Q: What does r²SCAN give for a (001) slab of CrCoP (space group Pnma, no. 62) (6.6 Å film) (remark: doubtful)?
A: The surface energy is 2.05 J/m².

Q: What does EAM (force field) give for the (001) surface of Au6Ag5Cu (space group Immm) (12.1 Å film)?
A: The surface energy is 1.02 J/m².

Q: What does GGA-PBEsol give for the (001) surface of Au5Sn4 (space group I4/m) (6.1 Å film)?
A: The surface energy is 0.47 J/m².

Q: What does MACE-MPA-0 (machine-learned potential) give for a (001) slab of MnSe₂O₅ (space group C2/c, no. 15) (5.1 Å film)?
A: The surface energy is 0.18 J/m².